{"formula": "Cu2 Mg1 Zn4", "sg": "I4/mmm, tetragonal", "xc": "DFT-PBEsol", "remark": "without LO-TO splitting", "top optical phonon [cm-1]": 273}
{"formula": "Pd1 Sb1 Sr1", "sg": "P-6m2, hexagonal", "xc": "PET-OMat-S (machine-learned potential)", "remark": "without LO-TO splitting", "top optical phonon [cm-1]": 180}